r2SCAN+rVV10 gives Ta at the Al position (TaAl) in cubic ordered AlSb₀.₇₅As₀.₂₅ [No. 215] (chemically ordered alloy) a Ta–As nearest-neighbour bond length for charge +2 of 2.54 Å, an off-centre displacement of the Ta atom at charge +2 of 0.08 Å, a Ta–As nearest-neighbour bond length for charge +1 of 2.55 Å, an off-centre displacement of the Ta atom at charge +1 of 0.11 Å, a Ta–As nearest-neighbour bond length for charge 0 of 2.57 Å and an off-centre displacement of the Ta atom at charge 0 of 0.09 Å.